Calculated properties

r²SCAN run on TaZn3 [P63/mmc], (0001) surface, 11.1 Å film finished: surface energy σ = 1.93 J/m^2
GGA-PBEsol run on monoclinic Sn₂Zn₂As₃Sb [#5], Au substituting for Zn (Au_Zn), 1 in 8 finished: energy of substitution = 0.68 eV